Computed values

pair of neutral Fe and Tl atoms in vacuum, lowest electronic state found, the interaction energy over the bare nuclei's repulsion by scalar-relativistic r2SCAN (remark: not checked against measurements) → screening function at an interatomic distance of 0.8 Å 0.0122, screening function at an interatomic distance of 0.9 Å 0.00844
the gas-phase dissociative electron attachment e⁻ + Zr(NMe2)(OH)2 → Zr(OH)2⁻ + NMe2 by B2GP-PLYP-D3(BJ)//ωB97X-D3(BJ) (remark: not checked against measurements) → reaction threshold energy from thermochemistry at 0 K 3.55 eV
dehydrated a-SiO2 (strained, exposed Si sites, 1.4 free OH nm⁻²), N atom (bonded to N and C, and to Si of the surface) of intact adsorbed benzotriazole, coverage 0.69 per nm² by r2SCAN ΔSCF on r2SCAN+rVV10 geometries (remark: not checked against measurements; one small patch, and a learned potential made the glass; the surface is metastable, as it has a lower form) → core-level N 1s binding-energy shift (relative to N bonded to N and C in gaseous benzotriazole) 2.38 eV, initial-state part of the N 1s shift (relative to N bonded to N and C in gaseous benzotriazole) 3.32 eV, final-state (screening) part of the N 1s shift (relative to N bonded to N and C in gaseous benzotriazole) -0.94 eV
AlN(0001), with three F for every four top Al atoms, surface Al atom (bonded to F and 3 N; 1.7 Å below the surface's top heavy atom; one of 3 alike) by HSE06 ΔSCF on r2SCAN+rVV10 geometries (remark: its lab check passed, but had no case like this; the slab has an unscreened polarization field; its calibration, in a metal, may not carry over) → binding energy Eb of the aluminum 2p3/2 level with respect to the vacuum level on a scale anchored to one measured peak 80.10 eV
amorphous Ga-Zn oxide (Ga:Zn = 1:1), O atom (bonded to 2 Ga and 1 Zn; 3.25 Å from the defect) at an O vacancy (charge 0; the missing O was bonded to 1 Ga and 3 Zn; nearest metals Ga at 1.6 Å, Zn at 1.8 Å, Zn at 2.5 Å, Zn at 2.7 Å and Ga at 3.6 Å) by HSE06 on r2SCAN geometries (remark: such values missed their lab check; a learned potential made the glass; the sign means little, as η is near 1) → ¹⁷O C_Q -4.73 MHz
Si–Si bond rupture on H₂O attack in aqueous medium (silicon represented by the cluster SiH2(OH)–SiH2OH), 3 further explicit waters, in pure water, an alternative to the lowest path found, associative path by LC-ωPBE-D3(BJ)/SMD//B3LYP-D4 (remark: this method missed its lab check) → Gibbs free energy barrier at 25 °C (largest rise from the reactants or any preceding minimum) 125.9 kJ/mol
gaseous GaClI, name: chloroiodogallium by ωB97M-V//ωB97X-D3(BJ) → ΔE_relax (cation, neutral geometry → cation geometry) -1.04 eV, energy change of the anion on relaxation from the neutral geometry -0.71 eV
zinc-blende silicon carbide, Y_Si, charge -1 by DFT-r2SCAN → off-center displacement of Y 0.01 Å
rock-salt magnesia, nearest-neighbor H_i–B_Mg pair, charge +2, Cs symmetry, local vibrational mode: the highest of 7, mainly a stretch of O-H by DFT-r2SCAN → deuterium isotopic shift Δν in the harmonic approximation (D substituted for the defect H) -966.4 cm^-1, harmonic frequency ratio r = ω(H)/ω(D) for deuterium substitution of the defect's hydrogen 1.374, harmonic isotopic shift on replacing ¹⁶O with ¹⁸O at a site 0.97 Å from the defect's H -11.5 cm^-1
Cl-passivated Si(001)-2×1, reaction BH3(g) + Cl* → BH2* + HCl(g) (exchange with a surface group; the two bonds swap partners) at a surface Si atom, 2.36 nm² cell by r2SCAN+rVV10 → final-state B–Si bond length (new bond) 2.00 Å
aqueous cleavage of the Si-N bond of Si(OH)3-N(SiH3)2 (a cluster model of silicon nitride) by HO2⁻ (keeping its O-O bond), 3 further explicit waters, etchant at 1 mol/L, associative path by r2SCAN-D4/SMD//B3LYP-D4 (remark: this method missed its lab check; ωB97M-V's Si-N barriers are far below those from measured etch rates) → Gibbs free energy barrier at 25 °C (largest rise from the reactants or any preceding minimum) 68.0 kJ/mol, log10(k_Eyring/s⁻¹) per bond at 25 °C with 1 mol/L etchant 0.9
Ta((CH3)3CNH2)(NH) adsorbed on N-terminated ε-TaN(10-11) by rev-vdW-DF2 (remark: this method missed its lab check) → E_form using solid Ta and CH4, NH3 and H2 gases as references 0.30 eV
HfZrO4 (Pc), Cu on Hf's site, polar orthorhombic phase, Hf and Zr in alternate (001) planes, charge 0, spin 3/2, about C1 symmetry, nucleus: Hf with 7 O at 2.01 to 2.36 Å, 4.01 Å from the atom with the most spin by DD-PBE0 on HSE06 geometries (remark: a lower, rearranged state exists) → Voronoi atomic spin population ρ -0.009 electrons
Ru(Me-amd)2 adsorbed on Ru(10-15), Me-amd: N,N'-dimethylacetamidinate by optB88-vdW//rev-vdW-DF2 (remark: the same calculation in rev-vdW-DF2 missed its lab check) → E_form using solid Ru and CH4, NH3 and H2 gases as references 4.61 eV
Mn-doped polar orthorhombic ZrO2 (Pca2₁) with Mn on 3.12% of cation sites and charge-compensating vacancies on 1.56% of O sites, stress-free, one quasi-random Zr31MnO63 cell by DFT-r2SCAN (remark: not checked against measurements) → ⟨ε∞⟩ 5.01
one F atom replacing one O atom in amorphous In-Ga-Zn oxide (In:Ga:Zn atomic ratio 1:1:2), at an O site originally bonded to Zn at 1.97 Å, In at 2.12 Å, In at 2.17 Å, In at 2.30 Å, Fermi level at the conduction band minimum, against ½F2 and ½O2 by HSE06 (relaxed in HSE06) (remark: a learned potential made the glass; not checked against measurements; one site in one model; includes a lasting rearrangement of the glass) → formation energy in charge state -1 -0.27 eV
Ir(111) slab with a p(2×2) array of O adatoms in threefold fcc positions (¼ monolayer), F atom (bonded to B; one of 2 alike) of intact adsorbed BF3, coverage 0.98 per nm² by r2SCAN on r2SCAN+rVV10 geometries (remark: a bond of the surface opens) → ground-state Bader charge of F -0.83 e, net Bader charge of the core-ionized fluorine atom, core-hole charge included -0.01 e, change in adsorbate Bader electron population from the ground state to the core-hole state (overestimates electron transfer) 0.22
Mn at the coincidence interface of Cu(111) with β-Si3N4(0001), one solute atom per 0.50 nm², matched at 9:1 surface cells, rotated by 0°, Si3N4 strained by -0.3% and -0.3% by DFT-r2SCAN (remark: not checked against measurements; an idealized interface, with no sites tried inside the Si3N4; the conductor would break within itself first; the fracture surfaces are metastable) → free-surface segregation energy of a solute from a substitutional site in bulk Cu to the Cu fracture surface (negative if bound) -0.19 eV
tetragonal (P42/nmc) phase of Hf0.5Zr0.5O2 doped with Al on 6.25% of cation sites, with 1.56% of the O sites vacant for charge compensation, clamped to the polar phase's (111) plane at +1% biaxial strain, in its own lowest orientation, one quasi-random Hf15Zr15Al2O63 cell by DFT (LDA) (remark: not checked against measurements; the tetragonal cell is distorted, and is tetragonal only on average) → shortest axis of the pseudocubic unit cell 5.012 Å, median of the three pseudocubic lattice parameters 5.013 Å, longest pseudocubic lattice parameter 5.138 Å
hydroxylated monoclinic HfO2(-111), with 2.3 terminal OH and 2.3 bridging OH per nm², N atom (in C8H25N4Sn; bonded to H, 2 C and Sn; donating an H bond to O) of reacted Sn(NMe2)4 (turned into C8H25N4Sn (with H from the slab, on Hf and O)), coverage 0.76 per nm² by HSE06 ΔSCF on r2SCAN+rVV10 geometries (remark: not checked against measurements; other products may be lower) → XPS chemical shift of N 1s relative to nitrogen bonded to 2 C and Sn in gaseous tetrakis(dimethylamino)tin 1.43 eV
amorphous InGaZnO4 (a-InGaZnO4), In atom (with a share of the trapped electrons; neighbours O at 2.21, 2.22, 2.22 and 2.25 Å; H at 1.97 Å; nearest metal In at 2.87 Å; 1.97 Å from the defect) at an O vacancy holding one H (charge -1; as H on metal; the missing O was bonded to 2 In and 1 Zn; nearest metals In at 2.0 Å, In at 2.1 Å, Zn at 2.4 Å, Ga at 2.8 Å and Ga at 2.9 Å) by LAK on r2SCAN geometries (remark: such values missed their lab check, which had only other elements; a learned potential made the glass; metals trap two of the electrons, and in HSE06 such forms are almost never as stable as charge +1; the sign means little, as η is near 1) → C_Q (e²qQ/h) of ¹¹⁵In -82 MHz, EFG tensor asymmetry 0.99
beta-gallium(III) oxide (C2/m, No. 12), N_O, on the O site with 3 Ga neighbours at a mean 1.91 Å, net spin 1 μB at charge +2 and 0 μB at charge +1, in a metastable form at charge +1 by DFT-r2SCAN (remark: from an extrapolated curve; such values missed their lab check) → reorganization energy in charge state +2, from the optimized geometry of charge state +1 1.68 eV, Huang–Rhys factor on the q = +2 potential energy surface, starting from the q = +1 structure 53
In in place of one Ni atom 4.0 Å below the ferromagnetic Ni(111) surface by rev-vdW-DF2 (remark: this method missed its lab check on pure metals) → substitutional formation energy E_f (μ_In from gaseous InH3 minus 3/2 H2, μ_Ni from ferromagnetic solid Ni) -1.72 eV
oxygen-vacancy–nitrogen complex near the interface of an amorphous Al2O3 film on amorphous InGa3Zn2O8, 4.9 Å into the amorphous InGa3Zn2O8 from interface 1 by DFT-r2SCAN (remark: one site in one model; the glass itself may hold the carrier; the same calculation in HSE06 missed its lab check) → ε(+1/0) − E_VBM, a-InGa3Zn2O8 1.01 eV, ε(0/-1) − E_VBM, a-InGa3Zn2O8 1.69 eV
LaAlO3 perovskite, (001) film at +1% biaxial strain, space group Imma, pseudocubic axes a ≤ b, single domain at 0 K and fixed strain by DFT-PBEsol (remark: not checked against measurements) → out-of-plane dielectric constant between fields of ±1 MV/cm 25.4, P_ind normal to the film (E = 1 MV/cm) 2.16 μC/cm2, out-of-plane energy storage density at 1 MV/cm 1.09 J/cm³
interstitial H in a non-crystalline In-Ga-Zn mixed oxide (In:Ga:Zn = 3:1:1 by moles of metal), mean over sites by HSE06 + transition-state theory with r2SCAN prefactors (remark: a learned potential made the glass; not checked against measurements; in r2SCAN it would probably ionise first at some sites) → log₁₀ Γ (Γ in s⁻¹), minimum-barrier H hop between metal sites, charge -1, T = 100 °C 3.0, log₁₀ Γ (Γ in s⁻¹), minimum-barrier H hop between metal sites, charge -1, T = 250 °C 5.7, log₁₀ Γ (Γ in s⁻¹), minimum-barrier H hop between metal sites, charge -1, T = 400 °C 7.3
amorphous Al2O3 on amorphous InGaZn4O7, O atom (bonded to 1 H at 0.97 Å, 1 Al at 1.80 Å and 1 Zn at 2.01 Å; bonded to the added H; 0.1 Å into the amorphous InGaZn4O7 from the interface) at C on O's site with added H (charge 0; spin moment 1 μB; 1.4 Å into the amorphous InGaZn4O7 from the interface) in a stack by PBEsol ΔSCF on HSE06 geometries (remark: atoms' shifts narrowly missed their lab check; one small model of the interface; the mean of any spin-split line; includes a wider rearrangement of the stack; a lower structure may be missing) → O 1s binding energy shift with respect to the same atom without the defect 1.81 eV
RhCl(PF3)2* → Rh(PF3)2* + Cl* on Rh(111) precovered with 6.4 CH3/nm², 1.57 nm² cell by rev-vdW-DF2 (remark: this method missed its lab check on clean surfaces' barriers; the saddle has no imaginary mode on a rigid slab) → activation barrier relative to the adsorbed reactant 0.33 eV, energy of the activated complex relative to the reactant in the gas phase -2.49 eV, ΔΔE_TS (covered − clean, each vs. gas phase) 0.76 eV
tetragonal P42/nmc phase of HfO2 with Al (6.25% of cation sites) and Ti (3.12% of cation sites), charge-balanced by vacancies on 1.56% of the O sublattice, stress-free, one quasi-random Hf29Al2TiO63 cell by r2SCAN+rVV10 (remark: not checked against measurements; the tetragonal cell is distorted, and is tetragonal only on average) → shortest axis of the pseudocubic unit cell 5.034 Å, median of the three pseudocubic lattice parameters 5.045 Å, longest pseudocubic lattice parameter 5.171 Å
amorphous ternary oxide containing indium and zinc in a mole ratio of 1 to 1, Zn atom (bonded to 4 O; 3.04 Å from the defect) at an O vacancy holding two H (charge 0; as two H on metals; the missing O was bonded to 4 In; nearest metals In at 2.1 Å, In at 2.2 Å, In at 2.2 Å, In at 2.3 Å and Zn at 3.5 Å) by DFT-r2SCAN (remark: not checked against measurements; a learned potential made the glass; with the core hole its sign may differ) → initial-state contribution to the Zn 1s binding energy shift from the average over Zn atoms in the defect-free film 0.15 eV, initial-state zinc 1s core-electron binding energy minus that of the same atom without the defect 0.09 eV
SiCl3 transfer from adsorbed cyclo[C(CH2CH3)(SiCl3)CHCHCHCH] to the Ru/Si-terminated (110) surface of CsCl-type RuSi to leave adsorbed EtCp by harmonic transition-state theory on r2SCAN+rVV10//rev-vdW-DF2 (remark: the same calculation in rev-vdW-DF2 missed its lab check on barriers; a much lower path may exist) → log10 of the rate constant of the forward reaction in s⁻¹ at 200 °C -1.0, log10 of the rate constant of the forward reaction in s⁻¹ at 300 °C 1.7, log10 of the rate constant of the forward reaction in s⁻¹ at 400 °C 3.5, base-10 logarithm of the per-site reverse rate constant in s⁻¹ at 300 °C and unit coverages -12.4, log10 of the probability of reaction per surface impingement from the gas at 300 °C -8.6
gaseous InMe2⁻, singlet, anion of: dimethylindium by ωB97X-D3(BJ) → E_ZPE 1.824 eV